Relaxed structures from a DFT study of the reaction O-H* + Zr(MeCp)2Me(OMe) → O-Zr(MeCp)2(OMe)* + CH4 (first ligand exchange) on hydroxylated α-Al2O3(0001), with 15.3 bridging OH per nm²

They can include metastable forms, forms that only their symmetry keeps from distorting, and reference structures, such as a clean host or a free molecule. Many lattices were held, and may come from another functional. Learned potentials proposed many of the starting structures, and made any amorphous part.

A slab (49 Al, 13 C, 37 H, 85 O and 1 Zr atoms), relaxed in r2SCAN+rVV10 with the first 35 atoms held:
185
Lattice="12.5758 0 0 -6.2879 10.891 0 0 0 27.5" pbc="T T F"
Al 0.001 0 6
Al 8.085 1.556 6
Al 3.594 3.112 6
Al -0.897 4.668 6
Al 7.187 6.224 6
Al 2.696 7.78 6
Al -1.796 9.335 6
O 11.002 0.59 6.137
O 1.299 1.069 6.137
O 3.871 1.453 6.137
O 6.511 2.146 6.137
O 9.383 2.625 6.137
O -0.621 3.009 6.137
O 2.019 3.702 6.137
O 4.892 4.181 6.137
O 7.464 4.565 6.137
O -2.472 5.258 6.137
O 0.401 5.737 6.137
O 2.972 6.121 6.137
O 5.612 6.814 6.137
O -4.091 7.293 6.137
O -1.519 7.677 6.137
O 1.121 8.369 6.137
O 3.994 8.848 6.137
O 6.565 9.233 6.137
O -3.37 9.925 6.137
O -0.498 10.404 6.137
O 2.074 10.789 6.137
Al 5.391 1.038 7.002
Al 0.899 2.594 7.002
Al 8.984 4.149 7.002
Al 4.492 5.705 7.002
Al 0.001 7.261 7.002
Al -4.491 8.817 7.002
Al 3.594 10.373 7.002
Al 2.695 0.517 7.279
Al 10.778 2.073 7.28
Al 6.291 3.63 7.277
Al 1.797 5.191 7.278
Al -2.695 6.743 7.278
Al 5.39 8.298 7.279
Al 0.9 9.855 7.281
O 4.274 0.07 8.282
O 6.786 0.558 8.277
O 9.598 0.93 8.278
O -0.215 1.624 8.283
O 2.294 2.118 8.283
O 5.105 2.486 8.278
O 7.872 3.173 8.278
O 10.386 3.665 8.278
O 0.614 4.043 8.281
O 3.376 4.734 8.273
O 5.89 5.221 8.27
O 8.704 5.595 8.273
O -1.114 6.292 8.278
O 1.398 6.785 8.283
O 4.208 7.156 8.273
O 6.976 7.846 8.272
O -3.092 8.341 8.274
O -0.282 8.713 8.279
O 2.478 9.401 8.284
O 4.99 9.893 8.278
O -4.775 10.269 8.277
Al 3.597 3.118 9.137
Al -0.902 4.67 9.144
Al 7.192 6.219 9.143
Al 8.086 1.55 9.154
Al 2.701 7.783 9.173
Al -1.797 9.336 9.152
Al 6.287 10.888 9.15
Al 5.385 1.037 9.612
Al 0.899 2.591 9.605
Al 8.98 4.141 9.61
Al 4.504 5.708 9.595
Al -0.002 7.275 9.605
Al -4.494 8.812 9.605
Al 3.587 10.364 9.615
O 2.988 6.345 10.446
O 5.81 6.704 10.428
O 8.307 7.178 10.449
O 8.359 0.12 10.464
O 11.183 0.473 10.468
O 1.101 0.961 10.47
O 3.848 1.677 10.466
O 6.691 2.033 10.464
O 9.205 2.515 10.467
O -0.598 3.225 10.492
O 2.196 3.618 10.473
O 4.692 4.07 10.452
O 7.461 4.781 10.45
O -2.279 5.128 10.457
O 0.214 5.632 10.455
O -1.523 7.906 10.457
O 1.304 8.246 10.486
O 3.797 8.734 10.473
O 6.558 9.449 10.453
O -3.191 9.814 10.462
O -0.688 10.301 10.466
Al 1.808 5.255 11.322
Al 2.677 0.508 11.391
Al 10.785 2.062 11.401
Al 6.288 3.624 11.4
Al -2.693 6.734 11.373
Al 5.382 8.272 11.377
Al 0.905 9.85 11.394
Al 8.063 1.579 11.722
Al 3.584 3.115 11.688
Al -0.896 4.675 11.71
Al 7.166 6.228 11.703
Al -1.822 9.368 11.72
Al 6.241 10.858 11.717
Al 2.664 7.769 11.794
O 5.994 5.122 12.524
H -0.547 6.833 12.535
O 4.25 7.308 12.544
O 4.036 0.004 12.618
O 6.935 0.444 12.6
O 9.604 1.11 12.573
O 2.346 2.071 12.563
O 5.092 2.655 12.571
O 7.653 3.096 12.615
O -1.983 3.545 12.625
H 4.022 5.222 12.61
O 8.711 5.755 12.553
O -1.299 6.214 12.559
O 6.775 7.759 12.586
O -2.952 8.223 12.589
H 7.529 8.373 12.599
O -0.285 8.888 12.572
O 2.264 9.317 12.643
O 5.117 9.744 12.592
O -4.776 10.44 12.558
H 4.773 0.639 12.674
O -0.443 1.468 12.664
H 0.421 1.898 12.718
H 8.375 3.745 12.664
O 0.687 4.34 12.677
O 3.221 4.648 12.651
O 1.651 6.578 12.672
H 3.035 9.912 12.664
H 1.024 3.431 12.753
H 7.308 0.186 13.447
H 5.446 9.442 13.443
H 9.755 1.372 13.482
H 2.541 2.02 13.508
H 5.224 2.99 13.466
H -1.59 3.272 13.46
H 6.142 4.949 13.47
H 8.822 5.995 13.475
H 4.528 7.298 13.467
H -2.628 7.97 13.458
H -0.134 9.179 13.473
H -4.571 10.615 13.477
Zr 1.911 5.418 14.378
H -0.687 7.242 14.353
H 7.775 7.362 14.738
O 1.806 3.466 14.918
H -1.903 4.997 14.894
C -0.015 6.933 15.132
H 1.591 8.48 15.079
H 4.738 3.164 15.423
H 7.222 4.134 15.357
C 5.022 4.213 15.436
C 6.309 4.714 15.453
C 1.173 7.587 15.527
C 4.089 5.304 15.598
C 6.248 6.138 15.643
H -0.963 3.753 15.744
C 7.431 7.047 15.731
H 1.996 1.611 15.794
C -1.312 4.791 15.79
C 4.918 6.488 15.764
C -0.17 5.751 15.89
H 4.557 7.488 15.988
C 1.82 2.666 16.061
H 8.264 6.562 16.25
H 3.316 5.11 16.346
H 7.186 7.961 16.281
H 0.863 2.706 16.601
C 1.741 6.824 16.57
H -1.97 4.871 16.662
H 2.613 2.96 16.766
C 0.927 5.69 16.785
H 2.654 7.051 17.1
H 1.113 4.907 17.507
